DFT results

HSE run on Ni₂In₃ in Immm finished: lowest optical-branch frequency at the BZ center (negative for an imaginary mode) = 28.26 1/cm
r²SCAN run on LaCO₃F in P6̄2m, +2.4% shear strain between [0001] and [11-20] finished: static k value = 13.0
HSEsol run on LaSi in Pnma, on the lattice of ZrSi finished: N(E) within ~0.2 eV of EF = 0.543 states/eV per atom
MS2 run on V₂TiWC₄ in Pmm2 finished: N(E) within ~0.2 eV of EF = 0.564 states/eV per atom
rSCAN run on Ti₂AgAs₃ in P4̄m2 finished: ΔEf = -0.51 eV/atom
GGA-PBEsol run on MoTiN in P31m finished: N(E) within ~0.2 eV of EF = 0.470 states/eV per atom, VRH shear modulus G = 153.8 GPa, isotropic Young's modulus in the Voigt–Reuss–Hill (VRH) scheme = 389.1 GPa, C11 = 489.8 GPa, C12 = 148.6 GPa, C13 = 186.9 GPa
r²SCAN run on CdMg₂O₃ in Cmcm (remark: without LO-TO splitting) finished: highest optical phonon frequency at Γ = 563 1/cm
PET-OMat-S+D3(BJ) (machine-learned potential) run on InScS₃ in P2₁/m, -0.75% uniaxial strain along [010] finished: lowest optical-branch frequency at the BZ center (negative for an imaginary mode) = 30.80 1/cm
GGA-PBEsol run on ZnIr₂Ge in Fm3̄m, on the lattice of Ni2ZnGe finished: electron-phonon coupling constant λ = 0.365, electronic mean free path ℓ at 300 K = 31.54 nm
AM05 run on PtRu₃Zr₂Si₃ in Amm2 finished: calculated band gap = 0.00 eV
DSH run on Al₂GaInN₄ in P4̄2m, +2% biaxial strain in the (001) plane finished: calculated band gap = 3.42 eV
MACE-MPA-0 (machine-learned potential) run on NbAl₂KO₆ in R3 finished: bulk modulus B = 118 GPa
LDA run on YIn₂Sc₄N₇ in R3m finished: calculated lowest direct band-gap energy E_dir = 1.237 eV
HSE run on W₂N in P6₃/mmc, +1.6% biaxial strain in the (0001) plane finished: calculated band gap = 0.00 eV
r2SCAN+D3(BJ) run on ZrVNb2 in Imm2 finished: magnetization M = 0.64 Bohr magnetons per atom
GGA-PBEsol run on Ti₂HfO in Cmmm (remark: without LO-TO splitting) finished: highest optical phonon frequency at Γ = 553 1/cm
r²SCAN run on TaIr5 in Cmmm, +0.75% biaxial strain in the (001) plane (remark: without LO-TO splitting) finished: highest optical phonon frequency at Γ = 203 1/cm
GGA-PBEsol run on CuSiAsS in R3m finished: lowest optical-branch frequency at the BZ center (negative for an imaginary mode) = 71.40 1/cm
GGA-PBEsol run on In₂Ag₂MgSr in P3̄m1, +1.5% shear strain between [1-100] and [0001] (remark: without LO-TO splitting) finished: highest optical phonon frequency at Γ = 190 1/cm
Stillinger-Weber (force field) run on Zn₃CdS₃Te in Cm, -1.5% uniaxial strain along [100] finished: atomic volume = 23.0 Å3/atom
GGA-PBEsol run on B₃N₂P in I4̄m2, +4.5% uniaxial strain along [100] (remark: doubtful) finished: lattice contribution to the c-axis thermal conductivity at 300 K = 83.92 W/(m K)
MS0 run on HfTiSn2C4 in P3m1 finished: electron effective mass = 0.52 mₑ
LDA run on PbCdF₆ in R3̄, +3% biaxial strain in the (0001) plane, other dimensions held (remark: without LO-TO splitting) finished: highest optical phonon frequency at Γ = 507 1/cm
LDA run on ZnSnSb2 in I-42d finished: atomic volume = 30.1 Å3/atom